Simulation summary

[SevenNet-0 (machine-learned potential)] ZnCd2WN4 (#7), biaxial ε∥ = +0.75%, (001) plane: E_strained − E_unstrained = 0.647 meV per atom, average in-plane stress (tensile positive) = 0.921 GPa
[MACE-MPA-0 (machine-learned potential)] Al4PAs2Sb (#160), +0.5% strain applied along the [0001] axis: E_strained − E_unstrained = 0.204 meV per atom, axial stress under uniaxial loading (tensile positive) = 0.544 GPa
[PET-OMat-S (machine-learned potential)] ordered Zr0.25Ti0.75O2 (#6), -1% strain applied along the [100] axis: E_strained − E_unstrained = 0.242 meV per atom, axial stress under uniaxial loading (tensile positive) = -0.373 GPa
[PBE] epsilon-diindium trisulfide, biaxial ε∥ = -1%, (10-10) plane: E_strained − E_unstrained = 1.566 meV per atom, average in-plane stress (tensile positive) = -1.005 GPa
[SevenNet-l3i5 (machine-learned potential)] ordered Sn0.75Si0.25C (#215), biaxial ε∥ = -0.8%, (001) plane: E_strained − E_unstrained = 1.107 meV per atom, average in-plane stress (tensile positive) = -1.525 GPa
[MACE-MPA-0 (machine-learned potential)] MnAuAl4 (#97), +1.5% [001] uniaxial strain, lateral dimensions fixed: E_strained − E_unstrained = 1.966 meV per atom, axial stress under uniaxial loading (tensile positive) = 2.533 GPa
[PBEsol] SrPd2As2 (#139), biaxial ε∥ = +2%, (001) plane: E_strained − E_unstrained = 5.273 meV per atom, average in-plane stress (tensile positive) = 2.359 GPa
[SevenNet-0 (machine-learned potential)] Ge2SiN4 (P21/m), +1.5% biaxial strain in the (001) plane: E_strained − E_unstrained = 5.426 meV per atom, average in-plane stress (tensile positive) = 4.771 GPa
[PBEsol] HfSnS2Se2, 2D form, +3% in-plane uniaxial strain perpendicular to the shortest lattice vector, other dimensions fixed: E_strained − E_unstrained = 6.260 meV per atom, uniaxial stress (tension positive) = 1.555 N/m
[SevenNet-l3i5 (machine-learned potential)] cerium tritelluride, 2D form, isotropic in-plane strain of +1%: E_strained − E_unstrained = 2.384 meV per atom, average in-plane stress (tensile positive) = 1.524 N/m
[PET-OMAD-S (machine-learned potential)] ordered Hf0.5Zr0.5C (#166), [1-100]–[11-20] shear strain: +1.12%: E_strained − E_unstrained = 0.700 meV per atom, shear stress τ = 1.613 GPa
[PET-OMat-S (machine-learned potential)] Ga2Al2SbAs3 (#160), biaxially strained by +4.5% in the (11-20) plane, cell otherwise fixed: E_strained − E_unstrained = 40.85 meV per atom, average in-plane stress (tensile positive) = 5.201 GPa
[PBEsol] LaLuAl2O6 (#44), biaxially strained by -1.5% in the (100) plane, cell otherwise fixed: E_strained − E_unstrained = 8.108 meV per atom, average in-plane stress (tensile positive) = -8.110 GPa
[PBE+D3] Sn4CuAu3 (P-3m1), +1% biaxial strain in the (0001) plane (remark: doubtful: it includes the strain energy of another functional's geometry): E_strained − E_unstrained = 7.807 meV per atom
[r2SCAN] Sc2InN3 (#139), +1.5% [110] uniaxial strain, lateral dimensions fixed: E_strained − E_unstrained = 2.573 meV per atom, axial stress under uniaxial loading (tensile positive) = 4.944 GPa
[rigid-ion Morse (force field)] ordered Ge0.25Si0.75O2 (#12), biaxial ε∥ = +2.4%, (001) plane: E_strained − E_unstrained = 17.58 meV per atom, average in-plane stress (tensile positive) = 13.22 GPa
[PBEsol] rock-salt InSb (Fm-3m), +1% uniaxial strain along [111]: E_strained − E_unstrained = -0.097 meV per atom, axial stress under uniaxial loading (tensile positive) = 0.047 GPa
[SevenNet-0 (machine-learned potential)] Cd2ZnS2Se (#156), biaxial ε∥ = +0.75%, (0001) plane: E_strained − E_unstrained = 0.716 meV per atom, average in-plane stress (tensile positive) = 0.600 GPa
[PET-MAD-S 1.6 (machine-learned potential)] Ga2AlAs2Sb (#119), biaxially strained by +1% in the (001) plane, cell otherwise fixed: E_strained − E_unstrained = 2.151 meV per atom, average in-plane stress (tensile positive) = 1.363 GPa
[PBE] lead zirconate titanate 50/50 (#107), +2.4% strain applied along the [001] axis: E_strained − E_unstrained = 0.218 meV per atom, axial stress under uniaxial loading (tensile positive) = 0.164 GPa
[MACE-MPA-0 (machine-learned potential)] hexagonal Laves phase TiFe2, biaxial ε∥ = -1%, (11-20) plane: E_strained − E_unstrained = 2.101 meV per atom, average in-plane stress (tensile positive) = -2.626 GPa
[rigid-ion Morse (force field)] rutile germanium(IV) oxide (#136), biaxial ε∥ = -1%, (001) plane: E_strained − E_unstrained = 3.064 meV per atom, average in-plane stress (tensile positive) = -5.318 GPa
[GFN1-xTB (tight binding)] zinc-blende BP (F-43m), +2.25% biaxial strain in the (001) plane, other dimensions held: E_strained − E_unstrained = 14.28 meV per atom, average in-plane stress (tensile positive) = 8.090 GPa
[PET-OMAD-S (machine-learned potential)] red copper oxide (#224), biaxial ε∥ = +1.2%, (111) plane: E_strained − E_unstrained = 0.403 meV per atom, average in-plane stress (tensile positive) = 0.305 GPa